Calculated properties

NaPSSe2 [Immm]
functional: HSE
calculated band gap: 2.04 eV

ScRu2P2 [I4/mmm]
functional: HSE
calculated band gap: 0.00 eV

MoPt3 [P6_3/mmc]
functional: HSE
calculated band gap: 0.00 eV

Cu2BeSiS3Se [Cm]
functional: HSE
calculated band gap: 2.40 eV

HfSi2GeO8 [Cmm2]
functional: DSH
calculated band gap: 6.15 eV

B7P2As3Sb2 [R3m], +2.4% biaxial strain in the (11-20) plane
functional: GFN1-xTB (tight binding)
calculated band gap: 0.61 eV

Y2CuAgSn [Amm2], at 6 GPa
functional: HSE
calculated band gap: 0.00 eV

YZrNi4Al2 [P-6m2], on the lattice of ScZrNi4Al2
functional: HSE12s+SOC
calculated band gap: 0.00 eV